First-principles data

- Sc6Zn2Cd3Si [Amm2]: N12 calculated bandgap 0.00 eV